HISS predicts that indium incorporated on the zinc sublattice (8-fold site) in orthorhombic Ca2 Ga4 Sn1 Zn3 in #21 (1 in every 9 substituted) has a DOS near E_F (about ±0.4 eV) of 0.186 states/eV per atom. DFT-r2SCAN predicts that the neutral lanthanum vacancy in hexagonal La1 Ni1 P2 Sc1 in #186 (30 atoms per supercell) has a DOS near E_F (about ±0.4 eV) of 0.406 states/eV per atom.